Simulation summary

La2Y2GePTe2 [#10] was studied in r²SCAN, where its average nearest-neighbor distance around La (CN = 6) equals 3.094 Å and its average nearest-neighbor distance around Y (CN = 6) equals 3.097 Å. La2Y2PSbBi2 [#10] was studied in r²SCAN, where its average nearest-neighbor distance around La (CN = 6) equals 3.163 Å and its average nearest-neighbor distance around Y (CN = 6) equals 3.161 Å. LaY2Tl3Se6 [#12] was studied in r²SCAN, where its average nearest-neighbor distance around La (CN = 6) equals 3.006 Å and its average nearest-neighbor distance around Y (CN = 6) equals 2.892 Å. La2YCuO6 [P2/m] was studied in r²SCAN, where its average nearest-neighbor distance around La (CN = 6) equals 2.415 Å and its average nearest-neighbor distance around Y (CN = 6) equals 2.423 Å.